Simulation summary

Crystal, System, Method, Remark, O 1s XPS peak position on a binding-energy scale zeroed at the adsorbate-free surface's vacuum level and calibrated with one measured line [eV], O 1s CLS relative to the substrate component [eV]
"surface of dried amorphous SiO2, with exposed Si atoms under strain and 1.4 free OH per square nanometre", "surface O atom (bonded to H and Si, and to Al of the adsorbate; 0.3 Å below the adsorbate-free surface's top heavy atom) beside intact adsorbed AlCl3, at a coverage of 0.69/nm²", PBEsol ΔSCF on r2SCAN+rVV10 geometries, "its lab check passed, but had no case like this; one small patch, and a learned potential made the glass; the surface is metastable, as it has a lower form; at best metastable, as a reacted form is lower", 540.31, 2.14